First-principles data

## Nb₄WSi (P4/mcc), constrained to the Nb₄FeSi lattice
LDA results
calculated band-gap energy: 0.00 eV

## half-Heusler ZrNiSn (F-43m)
WC results
calculated band-gap energy: 0.52 eV
measured: band gap = 0.66 eV (half-Heusler, single crystal, ARPES)

## CsCl-type TlI (Pm-3m)
rSCAN results
calculated band-gap energy: 1.89 eV
measured: TlI (Cmcm): band gap = 2.8 eV

## GaAlPN (Pmm2)
PBE results
calculated band-gap energy: 0.00 eV

## MoSeTe (R3m)
GW (G0W0@PBEsol) results
calculated band-gap energy: 0.85 eV

## HfZrTi₂O₈ (P422), under uniaxial strain of -4.5% in the [110] direction
SCAN results
calculated band-gap energy: 3.28 eV

## SnSSe, sheet
HSE06+SOC results
calculated band-gap energy: 1.50 eV

## In₂B₄N₅As (P3m1)
LDA results
calculated band-gap energy: 0.00 eV

## ZrTiPd₂Si₄ (Pm), (100) in-plane biaxial strain of +2%
PBEsol results
calculated band-gap energy: 0.00 eV

## ordered Ge₀.₁Si₀.₉ (I4̄), constrained to the SnSi₉ lattice
HSE06@PBE results
calculated band-gap energy: 1.22 eV

## K4Cl3Br (R-3m), +3% biaxial strain in the (0001) plane
HSE06 results
calculated band-gap energy: 5.92 eV

## MgSiAs₂O₈ (Amm2), ε = +2% along [010], all other strain components zero
HSE06@PBE results
calculated band-gap energy: 4.03 eV